{"formula": "TlInZnSiTe₄", "sg": "I222", "xc": "SevenNet-l3i5 (machine-learned potential)", "remark": "without LO-TO splitting", "top zone-centre optical mode [cm-1]": 326}
{"formula": "V₂Co₃Al", "sg": "P4/mmm", "xc": "PET-OMat-S (machine-learned potential)", "average volume per atom [Å³/atom]": 12.0}
{"formula": "Ba₂IrCu", "sg": "R3m", "case": "-0.75% biaxial strain in the (0001) plane", "xc": "PET-OMAD-S (machine-learned potential)", "lowest Γ-point phonon frequency excluding acoustic modes (imaginary reported as negative) [cm-1]": 52.90}
{"formula": "YZnPO", "sg": "R3̄m", "case": "+2.25% shear strain between [1-100] and [11-20]", "xc": "PET-MAD-S 1.6+D3(BJ) (machine-learned potential)", "energy difference ΔE with respect to the unstrained lattice [meV per atom]": 1.450, "shear stress τ [GPa]": 1.299}
{"formula": "Sn2TaSe4Te2", "sg": "C2/m", "case": "-1% biaxial strain in the (001) plane", "xc": "r2SCAN+D3(BJ)", "lowest Γ-point phonon frequency excluding acoustic modes (imaginary reported as negative) [cm-1]": -41.01}
{"formula": "Ga2Al2PSb2As", "sg": "C2", "xc": "HSE", "average volume per atom [Å³/atom]": 25.1}
{"formula": "Ge4MgSSe4", "sg": "R3m", "xc": "SOGGA11", "average volume per atom [Å³/atom]": 20.3}
{"formula": "CaPbHf2O6", "sg": "Imm2", "case": "+1% biaxial strain in the (100) plane", "xc": "r²SCAN", "lowest Γ-point phonon frequency excluding acoustic modes (imaginary reported as negative) [cm-1]": -37.39, "average ε∞": 4.918, "orientationally averaged refractive index in the long-wavelength limit": 2.218}
{"formula": "Pb₃Sn₂S₄Se", "sg": "R3m", "xc": "r²SCAN", "remark": "doubtful: the cell's symmetry or starting geometry may have kept it from a lower structure", "cell parameter along the c axis [Å]": 51.54, "minimum first-shell coordination distance d_min of S [Å]": 2.921, "maximum first-shell bond length around sulfur [Å]": 2.990}
{"formula": "Heusler FeCo2Sn", "sg": "Fm-3m", "xc": "PET-OMat-S (machine-learned potential)", "lowest Γ-point phonon frequency excluding acoustic modes (imaginary reported as negative) [cm-1]": 173.4}
{"formula": "Cd₂RuZn₃", "sg": "R3̄m", "xc": "PET-OMAD-S (machine-learned potential)", "average volume per atom [Å³/atom]": 15.8}
{"formula": "YNi₂SiP", "sg": "I4mm", "xc": "GGA-PBEsol", "c33 [GPa]": 269.4, "c44 [GPa]": 107.3, "Poisson's ratio (Hill)": 0.261, "polycrystalline P-wave velocity [km s⁻¹]": 6.660, "transverse elastic wave velocity in the polycrystal [km s⁻¹]": 3.785, "Debye temperature from elastic constants [K]": 519.4}
{"formula": "VNbMoP3", "sg": "R3", "xc": "r²SCAN", "DOS near EF (about ±0.2 eV) [states/eV per atom]": 0.490}
{"formula": "Ta₄CO₃", "sg": "Pm3̄m", "xc": "DFT-LDA", "DOS near EF (about ±0.4 eV) [states/eV per atom]": 0.575}
{"formula": "Ti₂Bi", "sg": "I4/mmm", "case": "+2% biaxial strain in the (100) plane", "xc": "r²SCAN", "average volume per atom [Å³/atom]": 20.7}
{"formula": "GeSbSe₃", "sg": "R3̄", "case": "-0.5% uniaxial strain along [1-100]", "xc": "rVV10", "energy difference ΔE with respect to the unstrained lattice [meV per atom]": 0.116, "longitudinal stress in uniaxial tension (+) or compression (−) [GPa]": -0.269}